Computed values

r²SCAN+rVV10 predicts that C12H17NS2 (P21) has an energy separation between the two highest valence bands of 0.08 eV.